## La<sub>3</sub>NAs<sub>2</sub> in Immm
PET-OMAD-S (machine-learned potential) results
volume: 25.2 Å³ per atom

## sodium lutetium oxide (NaLuO<sub>2</sub>) in P6<sub>3</sub>/mmc, [1-100] axis strained uniaxially by -1%
DFT (PBEsol) results
volume: 13.1 Å³ per atom